With OFR2, we obtain for Ag on the Ni site in Al9Cu4Ni2 in P-3m1 (1 in 6) (remark: doubtful: it includes the strain energy of another functional's geometry) a ΔE_sub of 2.11 eV. Calculations on Hg on the Zn site (next to 12 Zn) in Zn7Ta in Fm-3m (1 in 28) with HSE06 hybrid DFT yield a ΔE_sub of 0.41 eV. With HSE06 hybrid DFT, we obtain for Mg on the Al site in MoSi2-type AlAu2 (1 in 9) a ΔE_sub of -0.51 eV. Calculations on Sn on the In site in AlGa4InP6 in C2 (1 in 4) with PET-MAD-S 1.6 (machine-learned potential) yield a ΔE_sub of 0.59 eV. With DFT (PBEsol), we obtain for Ir substituting for Co (next to 10 Co and 2 W) in WCo8 in I4/mmm (1 in 24) a ΔE_sub of -0.03 eV. Calculations on Bi on the Si site (next to 5 Si, 4 Ta and 1 W) in WTaSi4 in C2/m (1 in 24) with DFT (PBEsol) yield a ΔE_sub of 3.34 eV. Calculations on Se on the Nb site in double perovskite strontium aluminum niobate (1 in 4) with HSE06 hybrid DFT yield a ΔE_sub of 9.91 eV. Calculations on Cd on the Ta site (4-fold site) in Ta5Si3 (pentatantalum trisilicide) in Fmmm (1 in 20) with rev-vdW-DF2 (remark: doubtful: it includes the strain energy of another functional's geometry) yield a ΔE_sub of 3.26 eV. With rev-vdW-DF2, we obtain for Ru on the Ni site in CdI2-type nickel(IV) oxide (1 in 9) a ΔE_sub of 0.11 eV. Calculations on Sn on the Si site (next to 1 Mo, 5 Pt and 2 Si) in Pt2MoSi3 in Pmc21 (1 in 12) with r2SCAN+SOC yield a ΔE_sub of 1.12 eV. With DFT-LDA, we obtain for As substituting for Sn in L12 Pd3Sn in Pm-3m (1 in 8) (remark: doubtful: it includes the strain energy of another functional's geometry) a ΔE_sub of 1.31 eV. Calculations on Cu on the Fe site in FeW2B2 in P4/mbm (1 in 6) with r2SCAN meta-GGA yield a ΔE_sub of 0.96 eV. Calculations on B on the C site (next to 3 Ti and 3 W) in Ti2WZr2C5 in R3m (1 in 20) with MACE-MPA-0 (machine-learned potential) yield a ΔE_sub of -0.30 eV. With r2SCAN+rVV10, we obtain for As on the Zn site in ZnO (zinc monoxide) (1 in 24) a ΔE_sub of 3.54 eV. Calculations on Pd substituting for Mo in Mo in Im-3m (1 in 32) with DFT-LDA (remark: doubtful: it includes the strain energy of another functional's geometry) yield a ΔE_sub of 0.75 eV. Calculations on As on the B site in c-boron nitride (1 in 27) with DFT (PBEsol) yield a ΔE_sub of 12.68 eV. Calculations on Bi on the S site (site 2 of 2) in 4H-stannic sulfide (1 in 16) with MS1 (remark: doubtful: it includes the strain energy of another functional's geometry) yield a ΔE_sub of 2.03 eV. Calculations on Mn on the Cr site (site 1 of 2) in CrTiN2 in P-3m1 (1 in 12) with TM (remark: not the ground state; doubtful: it includes the strain energy of another functional's geometry) yield a ΔE_sub of 0.66 eV. Calculations on As substituting for O (site 1 of 6) in Zn2BiVO6 in P-1 (1 in 24) with r2SCAN meta-GGA yield a ΔE_sub of 6.13 eV. With MACE-MPA-0 (machine-learned potential), we obtain for N on the C site (site 4 of 4) in GeSi3C3Sn in C2 (1 in 12) a ΔE_sub of -0.64 eV. Calculations on Sn substituting for Pb in SbPbF7 in P-1 (1 in 4) with PET-OMat-S (machine-learned potential) (remark: doubtful: it includes the strain energy of another functional's geometry) yield a ΔE_sub of 0.40 eV. With optB88-vdW, we obtain for Ga on the Pb site in Pb6YSr in Fm-3m (1 in 24) (remark: doubtful: it includes the strain energy of another functional's geometry) a ΔE_sub of 0.07 eV. Calculations on Co on the Au site in A15 AuV3 (1 in 8) with r2SCAN+rVV10 yield a ΔE_sub of -0.23 eV. With MACE-MPA-0 (machine-learned potential), we obtain for Hg on the In site in InNi2CoSb in P-6m2 (1 in 6) a ΔE_sub of 1.08 eV. With rMS-RPBEl, we obtain for C on the B site (4-fold site) in KB3H8 (potassium octahydridotriborate) in P21/m (1 in 12) (remark: doubtful: it includes the strain energy of another functional's geometry) a ΔE_sub of 1.00 eV. Calculations on Mo substituting for Si in CuSiO3 in Pmma (1 in 8) with rVV10 (remark: not the ground state) yield a ΔE_sub of 3.04 eV. With r2SCAN+SOC, we obtain for I substituting for S (next to 4 Hg) in Hg3ZnS2Se2 in Pmm2 (1 in 8) (remark: doubtful: it includes the strain energy of another functional's geometry) a ΔE_sub of 0.36 eV. With optB88-vdW, we obtain for Pt substituting for Ir in IrAl3 in P42/mnm (1 in 8) (remark: doubtful: it includes the strain energy of another functional's geometry) a ΔE_sub of 0.51 eV. With r2SCAN meta-GGA, we obtain for F on the O site in Pd6AgYO8 in Pm-3 (1 in 16) a ΔE_sub of -0.16 eV. Calculations on Cl on the S site (site 2 of 2) in Y6SbP2S3 in P-1 (1 in 9) with r2SCAN meta-GGA yield a ΔE_sub of 1.26 eV. Calculations on Ti substituting for Sc (11-fold site) in Sc6RuP2 in P31m (1 in 18) with mBEEF (remark: doubtful: it includes the strain energy of another functional's geometry) yield a ΔE_sub of 0.55 eV. Calculations on Hf on the U site in U3As4 in I-43d (1 in 12) with DFT (PBEsol) yield a ΔE_sub of -0.40 eV.